First-principles data

In2AlAs3 (indium aluminum arsenide) in I-4m2 / r²SCAN+rVV10 / valence-band separation E_v1 − E_v2: 0.00 eV
Na8PbO6 (sodium lead oxide) in R-3 / r2SCAN meta-GGA / valence-band separation E_v1 − E_v2: 0.00 eV